A (0001) slab of ReFe$_3$ (No. 194) (film thickness 6.1 Å) was studied in PBE (remark: doubtful), where its total magnetic moment per atom equals 0.94 μ_B/atom.

Fe5Pt3Ni4 (Pm) was studied in LDA, where its total magnetic moment per atom equals 1.34 μ_B/atom.

Within PBEsol, Rh2CoNiTi3Al (Amm2) (remark: doubtful) is found to have a total magnetic moment per atom of 0.14 μ_B/atom.

Within PW91, a (010) slab of FeNiB (No. 46) (film thickness 10.0 Å) is found to have a total magnetic moment per atom of 0.74 μ_B/atom.

Within PW91, a 2D sheet of VPt$_3$Se$_8$ (No. 164) (layer count 2) is found to have a total magnetic moment per atom of 0.13 μ_B/atom.

Within PBE, a (001) slab of CoCu$_2$ (No. 139) (film thickness 11.0 Å) is found to have a total magnetic moment per atom of 0.54 μ_B/atom.

Within PBEsol, SrEuGe4 (I-4m2) is found to have a total magnetic moment per atom of 1.13 μ_B/atom.

Within PBEsol, a (110) slab of Fe$_2$CoNi (No. 123) (film thickness 6.8 Å) is found to have a total magnetic moment per atom of 1.77 μ_B/atom.

ordered Hf$_{0.5}$Zr$_{0.5}$Fe$_2$ (No. 187) was studied in RPBE, where its total magnetic moment per atom equals 0.98 μ_B/atom.

Within WC, TiCrO$_4$ (No. 31) is found to have a total magnetic moment per atom of 0.33 μ_B/atom.

Within PBE, RuCoAl (No. 107) is found to have a total magnetic moment per atom of 0.71 μ_B/atom.

A (001) slab of Cr$_2$TiS$_4$ (No. 12) (film thickness 15.8 Å) was studied in PBEsol, where its total magnetic moment per atom equals 0.54 μ_B/atom.